DFT results

intergranular diffusion of O along the Σ5 (310)[001] symmetrical tilt boundary in fcc Au was studied in GGA-PBEsol (remark: the same calculation in r2SCAN missed its lab check), where its energy barrier for interstitial oxygen migration parallel to [001] equals 0.23 eV and its energy barrier for interstitial oxygen migration parallel to [1-30] equals 0.69 eV.
Within HSE06 on r²SCAN geometries, an O atom (bonded to 2 In and 2 Zn; 3.07 Å from the defect) at two interstitial H from a split H2 (charge 0; as one H on metal and a hydroxyl; the metals nearest to either H are Zn at 1.7 Å, Zn at 2.0 Å, In at 2.5 Å, In at 2.6 Å and In at 2.6 Å) in amorphous oxide with a metal composition of In:Ga:Zn = 5:1:3 (remark: such values missed their lab check; a learned potential made the glass) is found to have a NQCC C_Q for ¹⁷O of 3.35 MHz.
*HCOOH → *CHOH + *O on Ru(0001) predosed with oxygen to 9.8 atoms nm⁻² (1.02 nm² surface supercell) was studied in rev-vdW-DF2 (remark: this method missed its lab check on clean surfaces' barriers; the barrier may be too high, as the path starts above the reactants' lowest state), where its intrinsic activation energy of the surface step, from the adsorbed reactant equals 1.37 eV, its activation barrier for the back reaction starting from separately adsorbed products equals 0.79 eV, its energy of the activated complex relative to the reactant in the gas phase equals 0.45 eV and its transition-state energy relative to that on the clean surface, both referenced to the gas phase equals 0.71 eV.
Within rev-vdW-DF2, Ti(CH2) on the Si/Ti-terminated (0001) surface of Ti5Si3 (remark: the program warned about an electronic state) is found to have a Δφ on adsorption at 1.44 nm² per adsorbate of -0.46 eV and a largest harmonic frequency of the adsorbed species of 2972 1/cm.
Within r²SCAN, a substitutional Si impurity next to a substitutional N impurity in diamond (carbon) (charge 0, Cs symmetry, atom: the defect's N, with 2 C and 1 Si as neighbours) is found to have an ω_E (stiffest axis, all other atoms clamped) of 1079 1/cm, an Einstein wavenumber along the intermediate principal axis (all other atoms fixed) of 949 1/cm and an Einstein wavenumber along the softest principal axis (all other atoms fixed) of 686 1/cm.
An Al vacancy next to N replacing O in theta-alumina (C2/m, No. 12) (charge -3, spin 1/2, on the Al site with 4 O at a mean 1.77 Å and the O site with 3 Al at a mean 1.83 Å, about Cs symmetry, nucleus: Al with 6 O at 1.84 to 1.97 Å, part of the defect, 3.87 Å from the atom with the most spin) was studied in HSE (remark: the isotropic part lacks core polarization), where its ²⁷Al Fermi contact coupling A_iso equals -0.08 MHz and its ²⁷Al dipolar hyperfine coupling b (A_∥ = a_iso + 2b) equals 0.39 MHz.
Within r²SCAN, an O atom (bonded to 1 In and 2 Ga at 1.82 to 2.08 Å) in amorphous InGaO_x (In/Ga = 1/2) (melt-quench model no. 3, without defects) (remark: such values missed their lab check; a learned potential made the glass) is found to have a NQCC C_Q for ¹⁷O of 4.32 MHz and an electric-field-gradient (EFG) asymmetry η of 0.36.
Within rev-vdW-DF2, AlCl3 adsorbate on Al/Cu-terminated θ-phase CuAl2(101) (remark: this method missed its lab check) is found to have a ΔE_ads (negative for stable adsorption) of -1.56 eV and a formation energy, ΔE_form, using solid Al, HCl gas and H2 gas as references of -4.56 eV.
Within rev-vdW-DF2//r²SCAN+rVV10, the ligand transfer F* + Htfac → tfac* + HF (tfac = trifluoroacetylacetonate), which hands tfac to a top Zn atom (originally bonded to 4 F and 1 O) on surface-fluorinated wurtzite ZnO(10-10), θ(F) = 11.9 nm⁻² (surface unit cell of 1.34 nm²) (remark: not checked against measurements; the surface is metastable, as it has a lower form) is found to have a reactant adsorption energy before reaction (negative means binding) of -0.70 eV, a ΔE_rxn (separated reactants → separated products) of -0.15 eV, an energy change from the separated reactants to the products as adsorbed, desorption not included of -0.46 eV, a desorption energy (E_des) of the gas-phase product of 0.31 eV and an overall reaction energy for the lowest-energy surface structure found, separated reactants to separated products of -0.17 eV.
Within optB88-vdW on rev-vdW-DF2 geometries, an ordered monolayer of the phosphonic acid C11H25O4P (R-PO(OH)2 → RPO3H* + ½ H2, R = 11-hydroxyundecyl) on pristine (110) facet of Ta (5.21 molecules per square nanometre, with 2 in the computational cell) (remark: not checked against measurements; noisy by about 0.05 eV) is found to have a work function of the bare surface of 4.99 eV.
One triplet O2 molecule in Na2Si2O5 glass (lowest-energy site in one cell, centered 2.37 Å from the nearest atom of the pristine glass, shortest contact O–Na 2.58 Å) was studied in PBE0-D3(BJ) on r²SCAN+rVV10 geometries (remark: not checked against measurements; a learned potential made the glass; bonds of the glass change; the search can miss sites where the gas takes an electron or reacts), where its solution energy E_sol (gas-phase reference, negative = bound) equals 0.06 eV.
The etch step (*N)2(*NH)SiF + HF(g) + NH3(g) → (*N)(*NH)SiF2 + *NH + NH3(g) (HF breaking the Si-N back bond (to *N), with NH3 as the proton's relay) on NH2/NH-terminated β-Si3N4(0001) (6.0 and 6.0 nm⁻², respectively) (surface unit cell of 1.50 nm²) was studied in r²SCAN+rVV10 (remark: this method missed its lab check on barriers; a higher saddle may lie on the way; the saddle covers only a later part of the step), where its activation barrier relative to the adsorbed state equals 1.25 eV and its TS energy relative to separated reactants equals 0.00 eV.
Cl substituting for S at an intrinsic stacking fault (ISF) on (111) in zinc sulfide (F-43m, No. 216) (q = +1) was studied in r²SCAN (remark: not checked against measurements), where its dopant segregation energy at the site closest to the fault plane, taken from the side of the polar fault with the lower dopant energy, negative values meaning segregation is favored equals -0.002 eV and its dopant segregation energy at the most favorable site near the fault, taken from the side of the polar fault with the lower dopant energy, negative values meaning segregation is favored equals -0.011 eV.
An N atom (bonded to 2 C and Mo, and to Hf of the surface; one of 2 alike) of intact adsorbed Mo(NtBu)2(NMe2)2 on hydroxylated monoclinic HfO2(-111), with 2.3 terminal OH and 2.3 bridging OH per nm² (coverage 0.57 per nm²) was studied in HSE06 ΔSCF on r²SCAN+rVV10 geometries (remark: its lab check passed, but had no case like this), where its binding energy E_b of the nitrogen 1s level with respect to the vacuum level of the surface without adsorbates (calibrated to one measured line) equals 402.87 eV.
O_i in a-In-Ga-Zn-O (In:Ga:Zn = 3:2:1) was studied in HSE06 (relaxed in HSE06) (remark: a learned potential made the glass; not checked against measurements, and a related check on crystals missed), where its standard deviation of the ε(0/-2) transition level across defect sites equals 0.20 eV, its intersite standard deviation of the height of the (0/-2) level above the top of the valence band equals 0.20 eV and its intersite standard deviation of the height of the (0/-1) level above the top of the valence band equals 0.30 eV.
Within transition-state theory on ωB97M-V//r²SCAN+rVV10, the reaction O-H* + SiH3(NiPr2) → O-SiH3* + HNiPr2 (first ligand exchange) on GaN (0001) terminated by OH on 75% of the top Ga sites and H2O on the other 25% (surface cell area 1.05 nm²) (remark: r2SCAN+rVV10 missed its lab check on barriers; other bonds change too; the polar slab has an unscreened field) is found to have a log₁₀ of the first-order rate constant for crossing the barrier from an intermediate, in s⁻¹, at 100 °C of 8.5, a log₁₀ of the first-order rate constant for crossing the barrier from an intermediate, in s⁻¹, at 200 °C of 9.3, a log₁₀ of the first-order rate constant for crossing the barrier from an intermediate, in s⁻¹, at 300 °C of 9.9 and a log₁₀ of the first-order rate constant for crossing the barrier from an intermediate, in s⁻¹, at 400 °C of 10.3.
An O atom (of a hydroxyl; neighbours Ga at 1.92 Å (which has 5 O), Zn at 2.17 Å (5 O), Zn at 2.31 Å (5 O); H at 0.984 Å; 0.98 Å from the defect) at interstitial H (charge -1; as a hydroxyl; nearest metals Ga at 2.5 Å, Zn at 2.5 Å, Ga at 2.5 Å, Ga at 2.5 Å and Ga at 2.7 Å) in amorphous oxide with a metal composition of In:Ga:Zn = 1:4:1 was studied in LAK on r²SCAN geometries (remark: such values missed their lab check; a learned potential made the glass; metals trap two of the electrons, and in HSE06 such forms are almost never as stable as charge +1; includes a lasting rearrangement of the glass), where its NQCC C_Q for ¹⁷O equals -3.94 MHz and its electric-field-gradient (EFG) asymmetry η equals 0.71.
Within PBEsol on r²SCAN geometries, the recoil ejection of WO from the surface of (110)-oriented tungsten with 3.5 × 10¹⁴ oxygen atoms/cm² added to its bare surface (kick along the outward normal to the group WO as a whole with ligands that it shared with its neighbours, which has 10 W-W and 2 O-W bonds to the surface and whose W lies 1.15 Å below the highest atom, 0.85 nm² cell at 0 K) (remark: the same calculation in r2SCAN missed its lab check on differences between elements' cohesive energies) is found to have an unrelaxed removal energy of neutral WO (all atoms fixed) of 13.99 eV.
Within harmonic transition-state theory on rev-vdW-DF2, the splitting of adsorbed Rh(acac)(CO)2 into Rh(CH3C(O)CHC(CH2)O)(CO)2* and H* on Rh(111) with a preadsorbed CO density of 3.8 per nm² (1.57 nm² cell, acac: acetylacetonate) (remark: this method missed its lab check on clean surfaces' barriers; may be too fast, as any rise to the separated fragments isn't counted) is found to have a log10 of the forward rate constant in s⁻¹ at 200 °C of 8.9, a log10 of the forward rate constant in s⁻¹ at 300 °C of 9.5, a log10 of the forward rate constant in s⁻¹ at 400 °C of 10.0 and a log10 of the reactive uptake coefficient at 300 °C, excluding site blocking by the layer of 0.0.
Within r²SCAN, Si on In's site next to interstitial H in CuAu-I ordered InGaAs2 (P-4m2) (In and Ga in alternate (001) planes (the real alloy is mostly random), charge 0, Cs symmetry, local vibrational mode: the 4th highest of 5) is found to have a ν_harm of 382 1/cm and a harmonic vibrational frequency with silicon-30 substituted for the defect's silicon-28 atom of 371 1/cm.
a single In atom inserted into an amorphous SiCN:H network with 21 at.% H (averaged over the lowest-energy site in each cell) was studied in PBEsol on r²SCAN geometries (remark: not checked against measurements; the glass is a bond-switching model; the guest binds to a flaw of the glass in some cells), where its (3+/+) level relative to the valence band maximum equals 0.04 eV.
Within DD-PBE0 + transition-state theory with r²SCAN prefactors, oxygen vacancy in amorphous In–Sn–O (In:Sn = 9:1) (averaged across sites) (remark: a learned potential made the glass; not checked against measurements; leaves out hops that are too fast for the theory, which lowers the mean) is found to have a log10(k/s⁻¹) for the lowest-barrier vacancy jump at 100 °C, q = +2 of 4.9, a log10(k/s⁻¹) for the lowest-barrier vacancy jump at 250 °C, q = +2 of 7.3 and a log10(k/s⁻¹) for the lowest-barrier vacancy jump at 400 °C, q = +2 of 8.6.
the reaction MoBr4* → MoBr3* + Br* on Si-terminated tetragonal MoSi2(112) precovered with 7.3 H per nm² (1.24 nm² cell) was studied in harmonic transition-state theory on rev-vdW-DF2 (remark: this method missed its lab check on clean surfaces' barriers; the surface itself rearranges; the layer rearranges into a higher form than its reference, and a lower one may exist; may be too fast, as any rise to the separated fragments isn't counted), where its log10 of the forward rate constant in s⁻¹ at 200 °C equals 11.9, its log10 of the forward rate constant in s⁻¹ at 300 °C equals 12.0, its log10 of the forward rate constant in s⁻¹ at 400 °C equals 12.0 and its log10 of the reactive uptake coefficient at 300 °C, excluding site blocking by the layer equals 0.0.
Within LDA, monolayer AlSe (GaSe type) on monolayer HfSe2, parallel-stacked, AbC AbbA (bottom-up stacking notation, uppercase anions, strained into a commensurate 1×1 cell) (remark: not checked against measurements) is found to have a d_int (distance between the layers' facing atomic planes) of 2.976 Å, an electrostatic potential difference (vacuum above minus vacuum below) of 149.6 mV, a wavenumber of the rigid-layer shear mode of 17.2 1/cm and a rigid-layer LBM frequency of 30.7 1/cm.